YMgFe4 in F-43m; DFT (r2SCAN); real dielectric function ε_1(633 nm) -4.3; imaginary permittivity ε″ at 633 nm 17
La3Cu4Al2 in C2/m, No. 12; DFT (r2SCAN); real dielectric function ε_1(633 nm) -9.7; imaginary permittivity ε″ at 633 nm 17
Ca3Mg7Ir4 in C2/m, No. 12; DFT (r2SCAN); real dielectric function ε_1(633 nm) -4.6; imaginary permittivity ε″ at 633 nm 19
BaPdZn in P63/mmc, No. 194; DFT (r2SCAN); real dielectric function ε_1(633 nm) -5.6; imaginary permittivity ε″ at 633 nm 14
Ca4Bi2Sb in I-42d, No. 122; r2SCAN+rVV10; real dielectric function ε_1(633 nm) 10; imaginary permittivity ε″ at 633 nm 1.0
Ca2PtCuAl4 in Amm2, No. 38; DFT (r2SCAN); real dielectric function ε_1(633 nm) -1.5; imaginary permittivity ε″ at 633 nm 15
Y4PtGa3 in Pmm2, No. 25; DFT (r2SCAN); real dielectric function ε_1(633 nm) -2.5; imaginary permittivity ε″ at 633 nm 15
Sc5PS5 in C2/m, No. 12; DFT (r2SCAN); real dielectric function ε_1(633 nm) 3.8; imaginary permittivity ε″ at 633 nm 1.4